First-principles data

According to SevenNet-0 (machine-learned potential), a (100)-oriented surface of SrCaAg in #107 (9.5 Å film) has a surface energy σ of 0.4 J/m².
According to hybrid DFT (HSE06), the (110) surface of Y2NiIn in P4/mmm (7.2 Å film) (remark: doubtful: it includes the strain energy of another functional's geometry) has a surface energy σ of 1.1 J/m².
At the PET-OMat-S (machine-learned potential) level, a (100)-oriented surface of CaIrNiP2 in #119 (9.9 Å film) shows a surface energy σ of 0.9 J/m².
At the DFT-PBEsol level, the (11-20) surface of Sr3Bi2 in P-3m1 (14.1 Å film) shows a surface energy σ of 0.5 J/m².
According to hybrid DFT (HSE06), a (010)-oriented surface of ordered AlP0.8As0.2 in #8 (7.8 Å film) has a surface energy σ of 0.9 J/m².
According to EAM (force field), a (110)-oriented surface of TaMo8 in #139 (20.0 Å film) has a surface energy σ of 2.1 J/m².
At the HISS level, a (010)-oriented surface of Ba4SrAu in #11 (16.7 Å film) (remark: doubtful: it includes the strain energy of another functional's geometry) shows a surface energy σ of 0.3 J/m².
At the TPSS level, a (10-11)-oriented surface of Ba2SH2 in #164 (10.2 Å film) (remark: doubtful: it includes the strain energy of another functional's geometry) shows a surface energy σ of 0.7 J/m².